Formula, Space group, Case, lab value, Functional, Result
Al5P4As, I-4m2, -, -, PBE+D3, calculated smallest direct gap 1.655 eV
gallium nitride, P6_3/mmc, at 1.5 GPa, GaN (adamantine) at ambient pressure: band gap = 3.4 eV (300 K), rev-vdW-DF2, calculated band gap 1.3 eV
Mo2S3Se, P3m1, uniaxially strained by -2% along [0001], -, GLLB-SC, hole eff. mass (directional harmonic avg.) 0.714 mₑ
MgScGaO4, R3m, (0001)-plane biaxial strain: -1.5%, -, SevenNet-l3i5 (machine-learned potential), atomic volume 11 Å³/atom
titanium orthosilicate, P2, -, -, DFT (PBEsol), a 5.821 Å; cell parameter along the b axis 5.332 Å; unit cell dimension c 9.235 Å; D_calc 2.432 g/cm3; nearest-neighbor distance averaged over all atoms 1.676 Å; angle between the a and c axes of the conventional cell 90.10 degrees
Ti4TeS3, P-6m2, -, -, DFT (LDA), DOS within ~0.2 eV of EF 0.665 states/eV per atom
ScInGaN3, P3m1, -, -, PET-MAD-S 1.6 (machine-learned potential), wavenumber of the lowest-lying optical phonon at the Brillouin zone centre (negative if imaginary) 92.10 cm^-1
Pb4Ti2Sb2O13, Imm2, +0.75% biaxial strain in the (100) plane, -, DFT (PBE), maximum first-shell bond length around lead 2.999 Å; out-of-plane strain ε⊥ for the (100) orientation -0.478 %